Computed values

[r2SCAN+D3(BJ)] Ga8As7Sb [Pm, monoclinic], neutral As-on-Ga antisite defect (site 4 of 8), 32-atom cell, from the pure elements (remark: doubtful: it includes the strain energy of another functional's geometry): ΔE_f = 2.20 eV
[PET-OMat-S (machine-learned potential)] In6Ag2Au5Sb2 [P1, triclinic], neutral Au vacancy (site 4 of 5), 30-atom cell, from the pure elements: ΔE_f = 0.64 eV
[BEEF-vdW] GaIn5As5Sb [Cm, monoclinic], neutral Li interstitial, 36-atom cell, from the pure elements (remark: doubtful: it includes the strain energy of another functional's geometry): ΔE_f = -0.10 eV
[GGA-PBEsol] AlCaB3O7 [Cmme, orthorhombic], neutral Ca vacancy, 48-atom cell, from the pure elements: ΔE_f = 10.43 eV
[DFT-LDA] SnPbSe2 [P-1, triclinic], neutral Pb vacancy (site 1 of 2), 24-atom cell, from the pure elements (remark: doubtful: it includes the strain energy of another functional's geometry): ΔE_f = 1.58 eV
[GGA-PBEsol] PdFe3Ti4 [P4/mmm, tetragonal], neutral Fe vacancy (site 1 of 3), 32-atom cell, from the pure elements: ΔE_f = 1.28 eV
[DFT-LDA] Ga5IrHf [P4/mmm, tetragonal], neutral native Hf interstitial, 28-atom cell, from the pure elements (remark: doubtful: it includes the strain energy of another functional's geometry): ΔE_f = -0.60 eV
[r2SCAN+SOC] SnGe7 [P-4m2], neutral Sn-on-Ge antisite (site 1 of 4), 32-atom cell, Sn-rich (remark: doubtful: it includes the strain energy of another functional's geometry): ΔE_f = 0.21 eV
[optPBE-vdW] FeRu2HfC [P4/mmm, tetragonal], neutral Fe vacancy, 30-atom cell, from the pure elements (remark: doubtful: it includes the strain energy of another functional's geometry): ΔE_f = 1.65 eV
[MACE-MPA-0 (machine-learned potential)] Ga4Pd2RhBa [R-3m, rhombohedral], neutral Ga vacancy (13-fold site), 32-atom cell, from the pure elements: ΔE_f = 1.51 eV
[GGA-PBEsol] CoNb4As [P4/mcc, tetragonal], neutral Co-on-Nb antisite defect, 24-atom cell, from the pure elements: ΔE_f = 1.29 eV
[r2SCAN+D3(BJ)] PdNb3Ti4 [Pmmm, orthorhombic], neutral Nb vacancy (site 2 of 2), 32-atom cell, from the pure elements (remark: doubtful: it includes the strain energy of another functional's geometry): ΔE_f = 1.93 eV
[GGA-PBEsol] Mg14GaSn [Amm2], neutral Mg vacancy (site 5 of 7), 32-atom cell, from the pure elements: ΔE_f = 0.74 eV
[SOGGA] Al4Ru5Ti [P4/mmm, tetragonal], neutral Ru vacancy (site 1 of 3), 40-atom cell, from the pure elements (remark: doubtful: it includes the strain energy of another functional's geometry): ΔE_f = 1.52 eV
[DFT-LDA] TaPd6Te [P4/mmm], neutral C interstitial, 32-atom cell, from the pure elements (remark: doubtful: it includes the strain energy of another functional's geometry): ΔE_f = 1.96 eV
[HSE] Mg2ZrPt3 [P4/mmm], neutral Zr-on-Pt antisite (next to 8 Mg and 4 Pt), 24-atom cell, from the pure elements (remark: doubtful: it includes the strain energy of another functional's geometry): ΔE_f = 3.16 eV
[r2SCAN+rVV10] SnAg5Mg6 [C2/m, monoclinic], neutral Ag vacancy (site 3 of 3), 24-atom cell, from the pure elements (remark: doubtful: it includes the strain energy of another functional's geometry): ΔE_f = 0.61 eV
[r²SCAN] AuMn3N [Pm-3m, cubic], neutral N vacancy, 35-atom cell, from the pure elements (remark: not the ground state): ΔE_f = 2.56 eV
[SevenNet-l3i5 (machine-learned potential)] PdNb6Ta5 [Immm, orthorhombic], neutral Ta vacancy (site 2 of 3), 24-atom cell, from the pure elements: ΔE_f = 2.10 eV
[rev-vdW-DF2] SnHf2S4Se2 [Cm, monoclinic], neutral native Se interstitial, 27-atom cell, from the pure elements: ΔE_f = 1.44 eV
[DFT-LDA] LiK2As [Cmcm, orthorhombic], neutral As vacancy, 32-atom cell, from the pure elements (remark: doubtful: it includes the strain energy of another functional's geometry): ΔE_f = 2.79 eV
[r²SCAN] Ti2TaMo2 [R-3m], neutral Ta-on-Ti antisite, 35-atom cell, from the pure elements: ΔE_f = 0.00 eV
[HSE] TiZr4HfN6 [P3m1, trigonal], neutral Zr vacancy (site 2 of 4), 36-atom cell, from the pure elements (remark: doubtful: it includes the strain energy of another functional's geometry): ΔE_f = 3.10 eV
[HSE] NiIrY2 [Fm-3m, cubic], neutral Ir vacancy, 32-atom cell, from the pure elements (remark: doubtful: it includes the strain energy of another functional's geometry): ΔE_f = 2.13 eV